crystal  symmetry  case  functional  remark  E<sub>surf</sub> [J/m^2]
trigonal MnFe<sub>6</sub>In<sub>4</sub>SnO<sub>18</sub>  P312  (10-10) surface plane  r2SCAN+U  may be polar  1.42
rhombohedral Fe<sub>3</sub>RhGe<sub>4</sub>  R3  (11-23) surface plane  r²SCAN  -  1.14
monoclinic MgV<sub>6</sub>O<sub>15</sub>  Cm  (100) surface plane  r²SCAN  -  0.42
triclinic Cs<sub>10</sub>MoAs<sub>14</sub>O<sub>2</sub>S<sub>2</sub>I<sub>2</sub>  P1  (1-12) surface plane  r²SCAN  -  0.13
triclinic C<sub>30</sub>H<sub>10</sub>O<sub>2</sub>N<sub>10</sub>S<sub>12</sub>  P-1  (010) surface plane  r2SCAN+rVV10  -  0.16
orthorhombic TiP<sub>2</sub>Se<sub>6</sub>  Fdd2  (110) surface plane  r²SCAN  -  0.17
half-Heusler ScPdBi  F-43m  (110) surface plane  r²SCAN  -  1.13
hexagonal V<sub>9</sub>Os<sub>3</sub>Ir<sub>2</sub>B<sub>22</sub>  P-6m2  (10-17) surface plane  r²SCAN  -  3.16
NaFeAlH6  F-43m  (221) surface, no spin  r²SCAN  perhaps lowered by a distortion  0.57
BiPa2S6  P-3  (10-10) surface  r2SCAN+rVV10  -  0.58
orthorhombic Mg<sub>2</sub>NbN<sub>3</sub>  Imm2  (001) surface plane  r²SCAN  may be polar  1.47
monoclinic Hf<sub>3</sub>TiN  C2/m  (001) surface plane  r²SCAN  -  1.90
orthorhombic Na<sub>2</sub>HgSn  Cmcm  (100) surface plane  r2SCAN+rVV10  -  0.39
cubic ScIrZnGa  F-43m  (221) surface plane  r²SCAN  -  1.22
HfMnSi  Pnma  (210) surface  r²SCAN  -  1.98
orthorhombic YFeC<sub>2</sub>  Amm2  (100) surface plane  r²SCAN  -  1.81
tetragonal Be<sub>6</sub>SiP<sub>2</sub>S  P-4m2  (101) surface plane  r2SCAN+rVV10  -  0.82
alpha-SrBr<sub>2</sub>  -  (111) surface plane  r²SCAN  -  0.26
triclinic BaLa<sub>3</sub>Y<sub>2</sub>ScHfO<sub>12</sub>  P-1  (010) surface plane  r²SCAN  -  1.22
orthorhombic FePdSi  Pnma  (111) surface plane  r²SCAN  -  1.62
triclinic Mg<sub>3</sub>MoN<sub>4</sub>  P-1  (10-1) surface plane  r²SCAN  -  0.96
CuMg2AlTe4  I-42m  (101) surface  r2SCAN+rVV10  -  0.54
monoclinic ZnSn<sub>2</sub>Sb<sub>2</sub>  C2/m  (100) surface plane  r2SCAN+rVV10  -  0.59
orthorhombic TcMn<sub>2</sub>Fe  Pmmm  (001) surface plane  r²SCAN  -  2.36